Crystal, Symmetry, Functional, Result, measured
hafnia (HfO2), No. 137, r2SCAN meta-GGA, density 10.57 g/cm3; formation energy ΔEcp relative to the most competing phases 49 meV atom⁻¹; E_coh 7.80 eV per atom, "HfO2 (phase not stated): cohesive energy = 7.815 eV per atom (heats of formation); HfO2 (tetragonal, P42/nmc): density = 10 g/cm³ (high-temperature form)"
CaCu3S3, No. 148, r2SCAN meta-GGA, density 4.34 g/cm3; formation energy ΔEcp relative to the most competing phases 33 meV atom⁻¹; E_coh 4.09 eV per atom; DOS at the Fermi level 0.60 per eV per atom, -
KAsBr4, C2/c, r²SCAN+rVV10, density 3.73 g/cm3; formation energy ΔEcp relative to the most competing phases 33 meV atom⁻¹; E_coh 2.61 eV per atom, -
Lu17Al6CrO36, No. 1, r2SCAN meta-GGA, density 8.54 g/cm3; formation energy ΔEcp relative to the most competing phases 51 meV atom⁻¹; E_coh 6.98 eV per atom, -
LaAg2Ga3, No. 191, r2SCAN meta-GGA, density 7.89 g/cm3; formation energy ΔEcp relative to the most competing phases 98 meV atom⁻¹; E_coh 3.41 eV per atom; DOS at the Fermi level 0.29 per eV per atom, -
SmPtGa3, No. 119, r2SCAN meta-GGA, density 9.94 g/cm3; formation energy ΔEcp relative to the most competing phases 73 meV atom⁻¹; DOS at the Fermi level 0.38 per eV per atom, -
zinc metasilicate ilmenite, -, r2SCAN meta-GGA, density 5.24 g/cm3; formation energy ΔEcp relative to the most competing phases 115 meV atom⁻¹; E_coh 5.31 eV per atom, "density = 5.253 g/cm³ (ilmenite, X-ray density, powder X-ray diffraction)"
Bi4SnTe7, No. 164, r²SCAN+rVV10, density 7.42 g/cm3; formation energy ΔEcp relative to the most competing phases 1 meV atom⁻¹; E_coh 2.87 eV per atom, -